CrSbTe3 in Pnma was studied in r2SCAN+rVV10, where its hole mass (along c) equals 0.76 m_e, its hole mass (along a) equals 0.77 m_e and its hole mass (along b) equals 0.89 m_e. Li$_3$PaSn$_2$Te$_6$ in C2/m, monoclinic was studied in r2SCAN+rVV10, where its hole mass (at 6° from a) equals 0.22 m_e, its hole mass (along b) equals 0.66 m_e and its hole mass (at 6° from the normal to the ab plane) equals 1.2 m_e. Within r2SCAN meta-GGA, RbSb$_2$(PO$_4$)(SO$_4$)$_2$ in P$\bar{1}$, triclinic is found to have a hole mass (at 7° from [1−11]) of 1.7 m_e, a hole mass (at 16° from b) of 7.9 m_e and a hole mass (at 21° from the normal to the bc plane) of 22 m_e. Within r2SCAN meta-GGA, Ba$_3$Sr$_4$O$_7$ in Immm, orthorhombic is found to have a hole mass (along b) of 0.39 m_e and a hole mass (along a) of 8.0 m_e. Within r2SCAN meta-GGA, KTl(BH$_4$)$_2$ in R$\bar{3}$m, rhombohedral is found to have a hole mass (in the ab plane) of 1.2 m_e and a hole mass (along c) of 0.79 m_e. Within r2SCAN+rVV10, SiCCl$_3$F$_3$ in C2/m, monoclinic is found to have a hole mass (at 2° from the normal to the bc plane) of 3.2 m_e, a hole mass (at 2° from c) of 4.6 m_e and a hole mass (along b) of 9.2 m_e. Within r2SCAN meta-GGA, zircon-type PbThV$_2$O$_8$ in I$\bar{4}$m2, tetragonal is found to have a hole mass (in the ab plane) of 1.6 m_e and a hole mass (along c) of 0.99 m_e. Within r2SCAN meta-GGA, ThWO$_4$(TeO$_3$) in P2$_1$/c, monoclinic is found to have a hole mass (at 5° from the normal to the ab plane) of 0.83 m_e, a hole mass (at 5° from a) of 1.9 m_e and a hole mass (along b) of 3.0 m_e.